* bismuth tellurochloride in P6_3mc, T/K = 600: r2SCAN+rVV10 cubic anharmonic force as a percentage of the harmonic force at classical thermal displacements 28, percentage share of four-phonon interactions in the scattering of heat-conducting phonons 21, percent of lattice heat conduction due to interband phonon tunneling 8
* PbSrGeO4 in P2_12_12_1, T/K = 300: r²SCAN lattice thermal conductivity κ_L of an individual 100 nm crystallite along the a axis 1.1 W/m·K, lattice contribution to the thermal conductivity along b within one grain of size 100 nm 1.1 W/m·K, phonon thermal conductivity in the c direction inside one 100 nm grain 1.2 W/m·K
* Y2ZnSe4 in Fd-3m: HSE06+SOC intrinsic Seebeck coefficient at 600 K -391 μV/K, intrinsic Seebeck coefficient at 900 K -269 μV/K
* nickel sulfate in Cmcm: r2SCAN+U per cent change in a-axis length for a unit-cell volume change of 1 per cent 0.09, percent change in lattice parameter b per 1% change in volume 0.38, percentage change in lattice constant c for a volume change of 1% 0.53
* GaZnAsS in R3m, T/K = 300: r²SCAN lattice contribution to the thermal conductivity parallel to a 20 W/m·K, b-axis lattice thermal conductivity 20 W/m·K, κ_ph ∥ c 20 W/m·K
* BiZnBa2As in P2_1/m: r2SCAN+rVV10 (remark: without LO-TO splitting) highest Γ-point phonon frequency 256 cm⁻¹
* Sc3Ge7 in Cmmm: r²SCAN ω_p 4.7 eV, square root of the mean-square Fermi velocity 0.70 ×10⁶ m/s, Allen–Dynes logarithmically averaged phonon energy 15 meV, λ-weighted rms phonon frequency √⟨ω²⟩ 18 meV, λ⟨(ħω)²⟩ 170 meV², phonon energy at 50% of the integrated e-ph coupling strength λ 16 meV
* SrAg2NiF6 in P21/c: HSE electronic dielectric constant 2.52, refraction index 1.59, refractive index anisotropy (Δn) 0.012, reflectance R (hν < E_g) 0.052, α_el 11.6 Å³ per formula unit